First-principles data

A neutral Zr vacancy in Pd2ZrGa (space group Fm-3m) (Zr-rich) was studied in r2SCAN meta-GGA (remark: Another defect let the crystal relax to a form that is 8 meV per atom lower, so the crystal may be unstable, though in a metal so small a gain may come from the sampling of k-points), where its unrelaxed defect formation energy equals 2.52 eV and its change in total magnetization equals 0.0 μB.
A neutral vacant Nb site (VNb) in Nb4N5 (space group No. 87) (Nb-rich) was studied in r2SCAN meta-GGA, where its unrelaxed defect formation energy equals 4.78 eV and its change in total magnetization equals 0.0 μB.
Within r2SCAN meta-GGA, a neutral F vacancy in Sr2Ti2Sb2OF2 (space group I4/mmm) (F-rich) is found to have an unrelaxed defect formation energy of 6.61 eV and a change in total magnetization of 0.2 μB.
Within r2SCAN meta-GGA, a neutral vacant Nb site (VNb) in L21 AlNbRu2 (Nb-rich) (remark: ends as Ru on Nb's site beside a vacancy of Ru) is found to have an unrelaxed defect formation energy of 5.61 eV.
Within r2SCAN meta-GGA, a neutral vacant S site (VS) in SnMgAg2S4 (space group No. 82) (S-rich) is found to have an unrelaxed defect formation energy of 2.88 eV and a change in total magnetization of 0.0 μB.
A neutral vacant Te site (VTe) in Sc2GeTe (space group No. 194) (Te-rich) was studied in r2SCAN meta-GGA, where its unrelaxed defect formation energy equals 4.07 eV and its change in total magnetization equals 0.0 μB.
A neutral Ni vacancy in NiB (space group Cmcm) (Ni-rich) was studied in r2SCAN meta-GGA, where its unrelaxed defect formation energy equals 1.94 eV and its change in total magnetization equals 0.0 μB.
Within r2SCAN+rVV10, a neutral vacant Te site (VTe) in In2TeS2 (space group No. 109) (Te-rich) is found to have an unrelaxed defect formation energy of 2.38 eV and a change in total magnetization of 0.0 μB.
A neutral vacant Nd site (VNd) in Rh2NdP2 (space group No. 129) (Nd-rich) was studied in r2SCAN meta-GGA, where its unrelaxed defect formation energy equals 4.91 eV and its ΔM_tot (excluding 4f moments) equals 0.0 μB.
A neutral vacant Nb site (VNb) in PdNbSi (space group No. 62) (Nb-rich) was studied in r2SCAN meta-GGA, where its unrelaxed defect formation energy equals 2.55 eV and its change in total magnetization equals 0.0 μB.
Within r2SCAN+rVV10, a neutral O vacancy in beta-PbO (space group Pbcm) (O-rich) is found to have an unrelaxed defect formation energy of 3.84 eV and a change in total magnetization of 0.0 μB.
A neutral vacant Nd site (VNd) in Rh2NdB2C (space group No. 139) (Nd-rich) was studied in r2SCAN meta-GGA, where its unrelaxed defect formation energy equals 6.18 eV and its ΔM_tot (excluding 4f moments) equals 0.0 μB.